Calculated properties

## Zr2Co3Al (P6_3/mmc), (10-10) face, thickness t = 8.7 Å
r2SCAN meta-GGA results
mean distance to the nearest neighbour: 2.492 Å
distance between the film's outermost nuclei: 7.337 Å
shortest distance between two atoms: 2.273 Å

## FeVO4 (I-4m2), chlorine-for-oxygen substitution (Cl_O), site fraction 1/16
MS1 results
net spin moment of the cell: 0.998 μB
largest spin moment on one atom: 3.956 μB

## Ti2Si (P6_3/mmc)
DFT-LDA results
remark: doubtful: it includes the strain energy of another functional's geometry
formation energy: -0.69 eV/atom

## Rb2TaF2Br4 (C2/m)
PET-MAD-S 1.6 (machine-learned potential) results
lowest optical phonon at the zone centre (negative if imaginary): 32.50 cm⁻¹